Simulation summary

Crystal	Space group	Case	Functional	r2SCAN superconducting transition temperature from isotropic Eliashberg theory including any spin-orbit correction [K]
ScBe2C2	P-3m1	spin-orbit: if heavy	isotropic Eliashberg theory in r2SCAN	3.5